Computed values

compound; space group; case; expt.; theory; remark; result
InGa3Se4; P2/m; sheet, 2 layers; -; r2SCAN+D3(BJ); -; electron affinity 3.90 eV
Hf4In2BN; P-3m1; C substituting for B, 1 in 4; -; r2SCAN+SOC; -; density of states within about 0.4 eV of the Fermi energy 0.337 states/eV per atom
(100)-oriented FeCo5Zn2 surface; No. 139; t_film = 9.8 Å; -; DFT (PBEsol); -; net magnetic moment μ 1.23 μ_B/atom
Mg2Ir5B2Ge; No. 127; Sb_Ge defect, substituted fraction x = 1/4; -; r2SCAN+SOC; -; density of states within about 0.4 eV of the Fermi energy 0.168 states/eV per atom
HfTa3C2As2; P3m1; (11-20) surface, 8.3 Å film; -; hybrid DFT (HSE06); doubtful: it includes the strain energy of another functional's geometry; surface energy γ 2.55 J/m²
RuCo2Ni2; C2/m; (100) surface, 10.8 Å film; -; optPBE-vdW; -; workfunction 5.09 eV
Ca2Zn2SO3; No. 25; -; -; DFT (PBEsol); -; computed bandgap 1.27 eV
A15 Ta3Sn; -; Lu_Sn defect, substituted fraction x = 1/8; -; hybrid DFT (HSE06); -; density of states within about 0.4 eV of the Fermi energy 0.726 states/eV per atom
SnNi2Se3; P-3m1; -; -; r2SCAN-L; doubtful: it includes the strain energy of another functional's geometry; E_form -0.33 eV/atom
(010)-oriented Fe3CoNi6 surface; No. 11; t_film = 6.0 Å; -; WC; -; "density of states within about 0.2 eV of the Fermi energy 1.026 states/eV per atom; spin polarization near the Fermi level -70.94 %; largest local spin magnetic moment μ_spin 2.999 μB"
(11-20)-oriented Ta2NbCN2 surface; No. 156; t_film = 4.4 Å; -; DFT (r2SCAN); -; density of states within about 0.2 eV of the Fermi energy 0.819 states/eV per atom
HfTi2GeO8; No. 71; F_O defect (next to 1 Hf and 2 Ti), substituted fraction x = 1/32; -; DFT (r2SCAN); doubtful: the moment doesn't fit the electron count, so bands are partly filled on this k-mesh; "computed largest spacing between adjacent energy levels near the Fermi level 2.217 eV; computed energy separation between the highest filled and lowest empty states 0.000 eV"
Ti2WMoTe8; No. 187; Nb_W defect, substituted fraction x = 1/4; -; r2SCAN+rVV10; -; density of states within about 0.4 eV of the Fermi energy 0.389 states/eV per atom
(010)-oriented MgBe2S3 surface; No. 9; t_film = 5.5 Å; -; WC; -; VBM depth below vacuum 5.92 eV
(0001)-oriented Ti2W3 surface; No. 166; t_film = 9.1 Å; -; MACE-MPA-0 (machine-learned potential); -; surface energy γ 2.68 J/m²
zirconium disilicide (ZrSi2); No. 63; (100) surface, t_film = 5.5 Å; -; HSE12s; -; density of states within about 0.2 eV of the Fermi energy 0.642 states/eV per atom
scheelite-type ScVO4; I41/a; Ru substituting for Sc, 1 in 10; -; r2SCAN+D3(BJ)-ATM; -; "M_tot per cell 1 μB; largest local spin magnetic moment μ_spin 0.733 μB"
Hf3V3Ag4; Amm2; -; -; MACE-MPA-0 (machine-learned potential); -; average volume per atom 17.7 A^3/atom
CaAl2Se4; -; thin (100)-oriented layer, film thickness ~7 Å, plane indexed on the ordered lattice, S replacing the outermost Se atoms; -; PBEsol+D3(BJ); -; VBM depth below vacuum 6.35 eV
(11-20)-oriented Mn2AuN surface; No. 166; t_film = 5.7 Å; -; hybrid DFT (HSE06); -; net magnetic moment μ 1.83 μ_B/atom
SrAs2S4; No. 1; -; -; AM05; -; computed bandgap 1.36 eV
Co2NiCu; No. 119; -; -; PBEsol+DMFT; -; "largest long-lived d-shell local moment in the paramagnetic state 1.137 μB; largest instantaneous d-electron local moment 1.687 μB; quasiparticle mass enhancement 2.901"
Sn3Ge4; No. 166; Al_Ge defect (site 2 of 4), substituted fraction x = 1/24; -; DFT (r2SCAN); -; substitutional energy 0.42 eV
NbBSe; No. 166; nanosheet, 1-layer; -; r2SCAN+D3(BJ); -; E_form -0.88 eV/atom
Ti4NbC3N2; No. 166; -; -; r2SCAN+SOC; -; density of states within about 0.4 eV of the Fermi energy 0.297 states/eV per atom
(100)-oriented Pd4Au3Al surface; No. 139; t_film = 8.2 Å; -; WC; doubtful; density of states within about 0.2 eV of the Fermi energy 0.267 states/eV per atom
TiTaSi; P31m; As substituting for Si (6-fold site), 1 in 9; -; DFT (LDA); doubtful: the average over energy may be far from the value at the Fermi level itself, and can even change the other way; density of states within about 0.4 eV of the Fermi energy 0.823 states/eV per atom
ecandrewsite (zinc metatitanate); -; Hg_Zn defect, substituted fraction x = 1/8; undoped ZnTiO3 (R-3): band gap 3.1 eV; EV93; -; "computed largest spacing between adjacent energy levels near the Fermi level 3.008 eV; computed energy separation between the highest filled and lowest empty states 3.008 eV"
(101)-oriented LaSc5Zn4 surface; No. 123; t_film = 9.8 Å; -; hybrid DFT (HSE06); doubtful: it includes the strain energy of another functional's geometry; surface energy γ 1.36 J/m²
Sn3GeSi2; No. 119; neutral Vac_Sn defect (next to 4 Si), 30-atom cell, chemical potentials of the pure elements; -; SevenNet-l3i5 (machine-learned potential); -; defect formation energy 1.64 eV
Sr2ScO3F; P4/nmm; (100) surface, 6.0 Å film; -; DFT (PBEsol); -; electron affinity 1.44 eV
Hf5Sn4; No. 193; neutral Sn_Hf defect (14-fold site), 36-atom simulation cell, Hf-rich chemical potentials; -; DFT (PBEsol); -; defect formation energy 2.81 eV